crystal	space group	case	theory	remark	net magnetic moment [μB/atom]	observed
La2 Mg1 O6 V1	#148	-	MS-PBEl	-	0.10	-
Au2 Mn1	#139	-	HSE06	-	1.44	saturation moment per atom = 1.16 μB (in a saturating field, field-induced ferromagnetic state, above 20 kOe)
Ag2 Al6 Fe1 Mn3	#107	-	r2SCAN	doubtful: the cell isn't fully relaxed	0.88	-
MnGeO3	Pmma	-	rVV10	not the ground state	0.94	-
Ge1 Mn2	#194	+1% (0001) biaxial strain, out-of-plane dimension fixed	HSE06	-	2.80	-
Ir1 La6 O12	#148	-	PBEsol	-	0.16	-
Al3 Mn1 Rh2	#123	(110)-plane biaxial strain: +2%	HSE06	-	0.53	-
Hf2 S4 Se4 Ta1 V1	#12	-	r2SCAN+rVV10	-	0.17	-